DFT results

Q: What does r2SCAN give for Sr₂BiAlO₅ (space group P2₁)?
A: The volume is 15.8 Å³/atom.

Task: estimate the r2SCAN+rVV10 result for ordered InTe₀.₅Se₂.₅ (space group P1).
Answer: volume 28.3 Å³/atom